Relaxed structures from a DFT study of Ni on Ga's site at the As core of the perfect 60° dislocation in GaAs (F-43m)

They can include metastable forms and reference structures, such as a clean host or a free molecule. Learned potentials proposed many of the starting structures, and made any amorphous part.

The defect in the dipole's cell (As288Ga287Ni, charge +1), relaxed in r2SCAN:
576
Lattice="18.9511 -19.7375 -0.8986 22.6495 19.7375 0.508 0 0 16.0337" pbc="T T T"
As 24.82 -0.43 -0.219
As 16.01 -3.755 0
As 23.014 -3.705 0.01
Ga 18.268 -2.884 -0.05
Ga 25.321 -2.866 0.018
Ga 23.181 -6.168 0.139
As 20.647 -16.859 0.212
Ga 23.023 -16.023 0.214
As 23.189 -13.556 0.24
As 25.607 -10.27 0.237
Ga 20.928 -9.45 0.218
As 20.877 -6.99 0.155
As 27.96 -6.918 0.212
Ga 16.254 -6.193 0.195
As 30.339 -3.434 0.193
Ga 11.646 -3.102 0.215
Ga 16.124 -16.045 0.267
As 16.281 -13.594 0.321
Ga 25.549 -12.759 0.267
Ga 18.579 -12.741 0.262
As 18.627 -10.286 0.258
Ga 27.953 -9.436 0.282
As 14.003 -7.059 0.346
Ga 30.302 -5.99 0.278
Ga 14.064 -9.484 0.36
As 11.168 -0.723 0.385
As 11.779 -10.282 0.503
Ga 32.879 -2.738 0.498
Ga 9.469 -6.364 0.618
As 7.16 -7.049 0.726
As 40.441 -0.439 0.665
As 33.502 -0.317 0.739
Ga 35.912 0.444 0.694
As 9.465 -3.979 0.755
As 36.46 2.867 0.839
Ga 5.169 -2.851 0.889
Ga 1.216 0.441 1.048
Ga 32.138 3.973 1.01
Ga 34.443 7.048 0.958
As 5.735 -0.436 1.08
Ga 8.158 0.365 1.094
As 29.902 3.113 1.147
As 32.131 6.362 1.06
As 8.827 2.769 1.163
Ga 27.561 7.076 1.245
Ga 29.814 10.281 1.166
Ga 11.355 3.473 1.307
As 11.317 6.015 1.274
Ga 13.655 6.932 1.344
As 13.66 9.45 1.286
As 27.522 9.496 1.26
Ga 25.338 13.591 1.344
Ga 25.443 3.743 1.419
As 18.407 6.156 1.419
As 25.312 6.188 1.358
Ga 20.715 6.985 1.412
As 20.674 9.446 1.383
Ga 16.006 10.275 1.358
Ga 22.979 10.282 1.356
As 23.034 12.739 1.384
As 16.067 12.762 1.361
Ga 18.429 13.558 1.403
As 25.505 16.044 1.428
As 16.252 2.841 1.485
As 23.206 2.86 1.513
Ga 18.556 3.692 1.506
As 18.627 16.022 1.463
Ga 21.004 16.863 1.47
As 14.439 -0.531 1.598
Ga 16.672 0.393 1.684
Ga 23.606 0.421 1.737
As 21.342 -0.437 1.753
As 28.274 -0.355 1.779
As 19.481 -3.714 1.981
Ga 14.916 -2.94 2.029
Ga 21.766 -2.879 1.966
Ga 19.69 -6.168 2.141
As 26.607 -3.654 2.064
Ga 28.952 -2.768 2.125
Ga 30.269 0.907 2.07
Ga 19.533 -16.021 2.22
Ga 22.035 -12.729 2.24
As 22.094 -10.265 2.224
Ga 24.422 -9.446 2.227
As 17.414 -7.01 2.201
As 24.39 -6.972 2.159
Ga 26.718 -6.134 2.19
As 17.201 -16.889 2.258
As 19.709 -13.564 2.258
Ga 15.182 -12.74 2.333
As 15.201 -10.307 2.345
As 29.119 -10.317 2.307
Ga 17.48 -9.459 2.26
As 31.478 -6.886 2.314
As 12.735 -3.878 2.265
Ga 12.871 -6.287 2.374
Ga 10.638 -9.522 2.536
Ga 33.857 -6.121 2.46
As 34.017 -3.637 2.509
As 10.609 -7.123 2.594
Ga 36.454 -2.862 2.572
As 36.97 -0.432 2.686
Ga 39.351 0.417 2.672
Ga 6.077 -6.208 2.757
Ga 8.468 -3.087 2.809
Ga 32.572 0.731 2.788
As 6.167 -3.773 2.861
Ga 35.462 3.79 2.862
As 35.538 6.213 2.94
As 33.171 3.087 2.982
As 9.076 -0.721 3.135
As 2.286 -0.415 3.052
Ga 4.668 0.438 3.081
As 5.204 2.868 3.116
Ga 30.996 7.114 3.089
As 30.964 9.516 3.147
Ga 7.646 3.626 3.16
Ga 28.76 3.905 3.169
As 7.758 6.116 3.179
As 28.717 6.312 3.23
As 12.667 2.711 3.347
Ga 10.137 6.893 3.257
Ga 12.489 10.322 3.269
Ga 26.396 10.306 3.282
As 26.429 12.743 3.332
As 26.596 2.915 3.428
Ga 14.99 3.644 3.447
As 14.88 6.126 3.37
As 21.883 6.161 3.421
Ga 17.21 6.97 3.41
Ga 24.162 7.008 3.367
As 17.182 9.446 3.371
As 24.115 9.457 3.353
Ga 19.513 10.265 3.387
As 19.576 12.73 3.404
Ga 21.907 13.563 3.399
Ga 24.438 16.89 3.449
Ga 13.152 0.251 3.498
As 19.763 2.86 3.535
Ga 22.039 3.705 3.503
As 22.103 16.021 3.466
As 17.885 -0.444 3.733
Ga 20.15 0.414 3.727
Ga 27.039 0.499 3.728
As 24.817 -0.431 3.782
As 16.094 -3.754 4.049
As 23.007 -3.705 3.999
Ga 18.331 -2.882 3.979
Ga 25.315 -2.868 4.015
Ga 23.177 -6.167 4.142
As 20.64 -16.858 4.216
Ga 23.013 -16.013 4.214
As 23.185 -13.55 4.244
As 25.605 -10.266 4.242
Ga 20.925 -9.45 4.222
As 20.872 -6.989 4.153
As 27.96 -6.918 4.22
Ga 16.268 -6.199 4.209
As 30.338 -3.433 4.202
Ga 16.122 -16.041 4.274
As 16.276 -13.588 4.326
Ga 25.545 -12.752 4.266
Ga 18.577 -12.742 4.267
As 18.623 -10.286 4.259
Ga 27.953 -9.436 4.288
As 14.026 -7.097 4.346
Ga 30.302 -5.99 4.287
Ga 11.655 -3.071 4.321
Ga 14.077 -9.514 4.366
As 11.168 -0.698 4.439
As 11.785 -10.292 4.516
Ga 32.88 -2.737 4.507
Ga 9.477 -6.379 4.634
As 7.164 -7.053 4.736
As 40.42 -0.44 4.668
As 33.504 -0.316 4.749
Ga 35.916 0.447 4.704
As 9.479 -3.994 4.763
As 36.459 2.871 4.848
Ga 5.181 -2.861 4.895
Ga 1.181 0.446 5.044
Ga 32.138 3.968 5.018
Ga 34.443 7.04 4.968
As 5.721 -0.443 5.1
Ga 8.155 0.33 5.123
As 32.131 6.356 5.069
As 8.819 2.744 5.177
As 29.901 3.109 5.155
Ga 29.816 10.276 5.175
Ga 11.345 3.446 5.304
As 11.316 5.997 5.284
Ga 27.563 7.075 5.253
As 13.658 9.445 5.295
As 27.524 9.495 5.269
Ga 25.446 3.745 5.427
As 18.405 6.152 5.428
As 25.315 6.189 5.367
Ga 13.652 6.925 5.35
Ga 20.713 6.983 5.421
As 20.671 9.443 5.392
Ga 16.004 10.272 5.366
Ga 22.976 10.28 5.365
As 23.031 12.737 5.394
As 16.065 12.759 5.369
Ga 18.427 13.556 5.41
Ga 25.336 13.586 5.354
As 25.512 16.039 5.436
As 16.249 2.833 5.492
As 23.211 2.863 5.521
Ga 18.556 3.688 5.516
As 18.622 16.02 5.47
Ga 20.996 16.86 5.477
As 14.417 -0.54 5.645
Ga 16.667 0.384 5.699
Ga 23.622 0.425 5.746
As 21.366 -0.438 5.763
As 28.27 -0.357 5.786
As 19.537 -3.717 5.997
Ga 21.807 -2.879 5.979
As 26.599 -3.654 6.069
Ga 14.955 -2.941 6.051
Ga 28.946 -2.769 6.131
Ga 30.268 0.903 6.076
Ga 19.533 -16.021 6.229
Ga 22.034 -12.728 6.248
As 22.09 -10.263 6.231
Ga 24.419 -9.446 6.233
As 17.429 -7.021 6.209
As 24.387 -6.971 6.165
Ga 19.704 -6.173 6.152
Ga 26.714 -6.133 6.196
As 17.201 -16.887 6.265
As 19.708 -13.563 6.266
Ga 15.184 -12.742 6.346
As 29.118 -10.319 6.314
Ga 17.487 -9.467 6.269
As 31.477 -6.887 6.323
As 12.798 -3.945 6.268
As 15.207 -10.311 6.363
Ga 12.893 -6.347 6.369
Ga 10.641 -9.53 6.549
Ga 33.856 -6.123 6.469
As 34.016 -3.638 6.518
As 10.615 -7.133 6.611
Ga 36.454 -2.863 6.581
As 36.972 -0.432 6.697
Ga 39.355 0.418 6.687
Ga 6.081 -6.218 6.768
Ga 8.486 -3.131 6.833
Ga 32.571 0.732 6.797
As 6.175 -3.784 6.873
Ga 35.461 3.792 6.874
As 2.238 -0.412 7.044
As 33.17 3.088 6.993
As 35.537 6.215 6.955
Ga 4.59 0.455 7.051
As 5.187 2.873 7.114
Ga 30.997 7.111 7.098
As 9.034 -0.753 7.216
Ga 7.628 3.643 7.151
Ga 28.761 3.903 7.178
As 7.749 6.127 7.177
As 28.718 6.31 7.239
As 30.966 9.511 7.155
Ga 10.131 6.89 7.258
Ga 12.487 10.319 7.277
Ga 26.397 10.304 7.291
As 26.43 12.741 7.341
As 12.657 2.71 7.379
As 26.597 2.914 7.437
As 14.876 6.121 7.38
As 21.885 6.162 7.429
Ga 17.209 6.966 7.418
Ga 24.164 7.008 7.376
As 17.179 9.442 7.379
As 24.116 9.457 7.362
Ga 19.511 10.262 7.396
As 19.573 12.727 7.412
Ga 21.902 13.561 7.407
Ga 24.43 16.886 7.449
As 19.768 2.862 7.543
Ga 14.999 3.639 7.46
Ga 22.043 3.708 7.511
As 22.097 16.019 7.471
Ga 13.284 0.31 7.627
As 17.913 -0.446 7.733
Ga 20.172 0.418 7.73
Ga 27.043 0.499 7.74
As 24.822 -0.431 7.795
As 16.163 -3.769 8.03
As 23.016 -3.705 8.022
Ga 18.383 -2.879 7.983
Ga 25.322 -2.868 8.031
As 20.641 -16.857 8.228
Ga 23.014 -16.016 8.225
Ga 20.927 -9.451 8.233
As 20.877 -6.99 8.168
As 27.957 -6.917 8.226
Ga 16.284 -6.213 8.215
Ga 23.182 -6.168 8.154
As 30.336 -3.433 8.209
Ga 16.124 -16.043 8.283
As 16.279 -13.591 8.336
As 23.184 -13.551 8.254
Ga 25.543 -12.753 8.275
Ga 18.579 -12.743 8.278
As 18.626 -10.287 8.272
As 25.603 -10.266 8.25
Ga 27.95 -9.435 8.295
Ga 30.3 -5.989 8.294
Ga 14.081 -9.505 8.385
As 14.035 -7.086 8.372
Ga 11.759 -3.314 8.361
As 11.272 -0.922 8.355
As 11.787 -10.277 8.538
Ga 32.878 -2.737 8.515
As 7.166 -7.063 8.747
Ga 9.482 -6.398 8.662
As 40.429 -0.439 8.684
Ga 35.915 0.445 8.713
As 9.494 -4.015 8.799
As 33.504 -0.317 8.757
Ga 5.172 -2.861 8.892
As 36.461 2.867 8.856
Ga 32.139 3.974 9.03
Ga 34.444 7.052 8.984
As 5.623 -0.42 9.055
Ga 1.197 0.446 9.071
Ga 7.982 0.385 9.076
As 32.132 6.363 9.082
As 8.778 2.757 9.164
As 29.902 3.116 9.168
Ga 29.817 10.269 9.184
Ga 11.32 3.451 9.326
As 11.305 5.998 9.292
Ga 27.564 7.073 9.261
As 13.655 9.439 9.303
As 27.524 9.492 9.279
Ga 25.447 3.744 9.436
As 18.408 6.157 9.437
As 25.315 6.188 9.376
Ga 13.647 6.917 9.36
Ga 20.717 6.986 9.43
As 20.672 9.446 9.401
Ga 16.002 10.268 9.375
Ga 22.978 10.282 9.374
As 23.031 12.738 9.402
As 16.064 12.756 9.378
Ga 18.425 13.554 9.419
Ga 25.336 13.588 9.36
As 25.505 16.043 9.439
As 16.262 2.839 9.503
As 23.211 2.862 9.53
Ga 18.566 3.696 9.525
As 18.623 16.019 9.479
Ga 20.998 16.862 9.486
As 14.51 -0.532 9.671
Ga 16.739 0.403 9.705
As 21.364 -0.438 9.778
As 28.274 -0.354 9.797
Ga 23.621 0.424 9.758
As 19.528 -3.716 10.028
Ga 15.036 -2.962 10.008
Ga 21.802 -2.88 10
As 26.604 -3.653 10.082
Ga 28.949 -2.767 10.142
Ga 30.269 0.909 10.089
Ga 19.534 -16.021 10.242
As 22.092 -10.264 10.242
Ga 24.42 -9.446 10.244
As 17.431 -7.019 10.227
As 24.389 -6.971 10.177
Ga 19.705 -6.173 10.164
Ga 26.716 -6.133 10.206
As 17.201 -16.887 10.276
As 19.709 -13.563 10.277
Ga 22.035 -12.729 10.259
As 29.116 -10.313 10.32
Ga 17.489 -9.466 10.282
As 31.477 -6.886 10.33
Ga 15.187 -12.745 10.355
As 15.211 -10.315 10.375
Ga 12.927 -6.31 10.417
As 12.909 -3.905 10.388
Ga 33.856 -6.122 10.476
As 34.016 -3.637 10.526
Ga 10.648 -9.491 10.573
As 10.641 -7.085 10.647
Ga 36.454 -2.863 10.59
As 36.972 -0.432 10.706
Ga 39.355 0.418 10.698
Ga 6.068 -6.232 10.773
Ga 8.432 -3.11 10.841
Ga 32.572 0.731 10.805
As 6.14 -3.806 10.876
As 11.157 -1.168 10.949
Ga 35.463 3.788 10.88
As 33.172 3.086 11.001
As 35.541 6.21 10.961
As 8.799 -0.682 11.072
As 2.275 -0.413 11.071
Ga 4.647 0.451 11.106
As 5.193 2.877 11.131
Ga 31.002 7.127 11.111
Ga 7.628 3.643 11.166
Ga 28.762 3.913 11.189
As 7.75 6.128 11.19
As 28.723 6.321 11.249
As 30.978 9.532 11.169
Ga 10.128 6.899 11.269
Ga 12.487 10.321 11.285
Ga 26.395 10.3 11.3
As 26.422 12.733 11.349
As 12.625 2.687 11.389
As 26.6 2.92 11.447
As 14.867 6.103 11.387
As 21.885 6.161 11.438
Ga 17.202 6.956 11.427
Ga 24.164 7.007 11.385
As 17.176 9.435 11.388
As 24.115 9.454 11.371
Ga 19.508 10.259 11.405
As 19.572 12.726 11.42
Ga 21.903 13.561 11.416
Ga 14.985 3.613 11.47
Ga 22.045 3.707 11.52
As 22.1 16.02 11.48
Ga 24.434 16.89 11.46
Ga 13.154 0.251 11.553
As 19.769 2.861 11.552
Ga 20.17 0.417 11.747
Ga 27.044 0.503 11.749
As 17.91 -0.446 11.757
As 24.823 -0.429 11.805
As 23.016 -3.705 12.038
Ga 18.356 -2.883 12.019
Ga 25.322 -2.866 12.043
As 16.124 -3.758 12.075
Ni 11.634 -3.098 12.112
As 20.644 -16.858 12.239
Ga 23.017 -16.016 12.242
Ga 20.928 -9.451 12.244
As 20.877 -6.99 12.18
As 27.959 -6.916 12.236
Ga 16.279 -6.203 12.23
Ga 23.182 -6.168 12.165
As 30.338 -3.433 12.218
Ga 16.125 -16.042 12.294
As 16.279 -13.59 12.348
As 23.185 -13.552 12.265
Ga 25.545 -12.754 12.289
Ga 18.58 -12.742 12.289
As 18.627 -10.287 12.285
As 25.605 -10.266 12.26
Ga 27.951 -9.434 12.305
Ga 30.301 -5.989 12.303
Ga 14.087 -9.517 12.399
As 14.042 -7.106 12.402
As 11.792 -10.291 12.539
Ga 32.88 -2.737 12.524
Ga 9.533 -6.2 12.668
As 40.432 -0.439 12.692
Ga 35.916 0.445 12.722
As 7.221 -6.979 12.752
As 9.596 -3.764 12.834
As 33.505 -0.317 12.766
Ga 5.177 -2.854 12.903
As 36.462 2.868 12.865
Ga 32.138 3.97 13.036
Ga 34.445 7.042 12.986
As 5.757 -0.43 13.093
Ga 1.201 0.443 13.08
As 32.133 6.358 13.089
Ga 8.186 0.396 13.163
As 8.821 2.793 13.184
As 29.902 3.112 13.174
Ga 29.849 10.333 13.192
As 11.313 6.021 13.298
Ga 27.576 7.1 13.27
As 13.659 9.447 13.31
As 27.551 9.527 13.286
Ga 11.349 3.488 13.354
Ga 25.452 3.755 13.445
As 18.403 6.149 13.445
As 25.326 6.202 13.384
Ga 13.656 6.929 13.369
Ga 20.712 6.981 13.437
As 20.67 9.443 13.409
Ga 16.005 10.273 13.383
Ga 22.976 10.281 13.382
As 23.031 12.739 13.41
As 16.066 12.76 13.385
Ga 18.428 13.557 13.427
Ga 25.335 13.591 13.369
As 25.508 16.047 13.447
As 16.245 2.832 13.512
As 23.216 2.868 13.539
Ga 18.556 3.684 13.53
As 18.625 16.021 13.487
Ga 21.001 16.862 13.495
As 14.376 -0.545 13.611
Ga 16.634 0.383 13.682
As 21.366 -0.435 13.788
As 28.272 -0.355 13.806
Ga 23.623 0.429 13.768
As 19.522 -3.717 14.044
Ga 14.801 -2.977 13.974
Ga 21.797 -2.877 14.013
As 12.574 -3.891 14.086
As 26.604 -3.654 14.092
Ga 30.268 0.906 14.096
As 17.427 -7.014 14.239
As 24.39 -6.973 14.187
Ga 19.703 -6.173 14.176
Ga 26.717 -6.134 14.216
Ga 28.95 -2.768 14.151
As 17.203 -16.889 14.285
Ga 19.536 -16.022 14.251
As 19.71 -13.564 14.287
Ga 22.037 -12.73 14.27
As 22.094 -10.265 14.252
As 29.118 -10.311 14.33
Ga 17.487 -9.462 14.293
Ga 24.422 -9.448 14.255
As 31.479 -6.885 14.339
Ga 15.186 -12.744 14.368
As 15.211 -10.313 14.393
Ga 12.864 -6.276 14.384
Ga 33.857 -6.121 14.485
As 34.019 -3.637 14.534
Ga 10.631 -9.515 14.554
As 10.605 -7.115 14.617
Ga 36.457 -2.862 14.599
As 36.975 -0.432 14.715
Ga 39.359 0.416 14.706
Ga 6.08 -6.203 14.778
Ga 32.571 0.731 14.812
As 6.145 -3.771 14.889
Ga 8.431 -3.063 14.854
Ga 35.462 3.789 14.889
As 33.171 3.086 15.009
As 35.541 6.211 14.969
As 9.071 -0.71 15.147
As 2.293 -0.414 15.07
Ga 4.676 0.439 15.102
As 5.205 2.871 15.139
Ga 30.995 7.118 15.113
Ga 7.641 3.643 15.191
Ga 28.76 3.907 15.195
As 7.755 6.128 15.201
As 30.963 9.52 15.172
As 28.718 6.315 15.256
Ga 10.134 6.902 15.284
Ga 12.489 10.323 15.294
Ga 26.4 10.31 15.304
As 12.667 2.722 15.382
As 14.881 6.129 15.397
As 21.883 6.16 15.445
Ga 17.21 6.971 15.436
Ga 24.163 7.009 15.391
As 17.182 9.446 15.396
As 24.118 9.458 15.376
Ga 19.513 10.265 15.413
As 19.576 12.73 15.429
As 26.432 12.746 15.355
Ga 21.905 13.564 15.424
Ga 13.148 0.261 15.534
As 26.597 2.917 15.454
Ga 14.992 3.647 15.477
Ga 22.037 3.703 15.526
As 22.104 16.022 15.489
Ga 24.439 16.891 15.47
As 19.76 2.857 15.559
As 17.861 -0.443 15.738
Ga 20.135 0.408 15.739
Ga 27.042 0.501 15.758
